First-principles data

When InGaAl₂S₄Se₂ [Cm] is calculated with DFT (LDA) (remark: doubtful: it includes the strain energy of another functional's geometry), the ΔE_mix vs. Cmc21 InAlS₂Se and Cmc21 GaAlS₂Se is 4.700 meV per atom.